- P in place of Al at the RuAl(110) / TaN(0001) (WC-type, Ta-terminated) coincidence interface, solute coverage 1 atom per 1.51 nm², 6:10 coincidence cell, 24.7° rotation, TaN strained 1.6% and -0.5%: r²SCAN (remark: not checked against measurements; an idealized interface, with no sites tried inside the TaN) E_seg,min (from a substitutional site in bulk RuAl, negative if bound) -0.65 eV
- Al-substituting Co at the [001] symmetric tilt Σ5 (210) grain boundary in CsCl-type RuAl, solute on the Al site 2.1 Å away from the interface plane, boundary area of 1.19 nm² per solute atom: r²SCAN (remark: not checked against measurements) segregation energy E_seg (zero: solute substituting in bulk RuAl, negative: bound) 0.01 eV
- Cl substituting for Al at the coincidence interface of RuAl(110) with O-terminated α-quartz SiO2(0001), one solute atom per 1.26 nm², matched at 10:6 surface cells, rotated by 0°, SiO2 strained by 1.1% and -1%: PBEsol (remark: not checked against measurements; an idealized interface, with no sites tried inside the SiO2; the partner has distorted; the interface was relaxed in a higher electronic state; the solute relaxes over 1 Å off that site) E_seg,min (from a substitutional site in bulk RuAl, negative if bound) -3.71 eV